Simulation summary

1. Ge2SSe (#26), 2D sheet, thickness 1 layer: rev-vdW-DF2 mean electron mass 0.28 m_e
2. ZrSn3S8 (P2/m): PBE+D3(BJ) mean electron mass 0.55 m_e
3. HfSe4Zr (#11), 2D sheet, thickness 1 layer: DFT (LDA) (remark: doubtful) mean electron mass 0.33 m_e
4. mercurous sulphate (#13): DFT-PBEsol mean electron mass 0.36 m_e
5. BaKNaO4Sn (#2): DFT-PBEsol mean electron mass 0.34 m_e
6. Cl2O2PbSn (#7): optB88-vdW mean electron mass 0.86 m_e
7. AlInN7Sc4Y (#8): DFT-PBE mean electron mass 0.37 m_e
8. Hf2S6Sn (#12), 2D sheet, 2-layer stack: r2SCAN+D3(BJ) mean electron mass 0.46 m_e
9. AlGaO3 (#155): DFT (LDA) mean electron mass 0.34 m_e
10. Cl2Cs2F4Si (#139): DFT-r2SCAN mean electron mass 0.51 m_e
11. anti-K2NiF4-type Bi2Ca4O: PBEsol+D3(BJ) mean electron mass 0.17 m_e
12. C4SiSn3 (#215): LAK mean electron mass 1.24 m_e
13. MgO4Sr (#14): DFT-PBE mean electron mass 1.19 m_e
14. Cs2Pt3S4 (Fmmm): DFT-r2SCAN (remark: doubtful) mean electron mass 1.08 m_e
15. AgGe2Na3S6 (#1): DFT-PBE mean electron mass 0.34 m_e
16. Hf2ZrS6 (R-3), sheet, 1 layer: DFT (LDA) mean electron mass 0.40 m_e
17. AlGaS3 (#8): DFT-PBEsol mean electron mass 0.54 m_e
18. S3TeW2 (#26), 2D sheet, 2-layer stack: PBE+D3(BJ) (remark: doubtful) mean electron mass 0.52 m_e
19. Hf2GeSiO8 (I-4): TASK mean electron mass 1.45 m_e
20. Sc2TaNbO8 (P1): DFT-PBEsol mean electron mass 1.42 m_e
21. Cu2InGaO4 (P-3m1): DFT-PBEsol mean electron mass 0.48 m_e
22. WSeTe (P63mc), sheet, 1 layer: rev-vdW-DF2 (remark: doubtful) mean electron mass 0.38 m_e
23. AlGa5As6 (Cm): DFT-r2SCAN mean electron mass 0.05 m_e
24. AlGa6O12Sc (#1): DFT (LDA) mean electron mass 0.28 m_e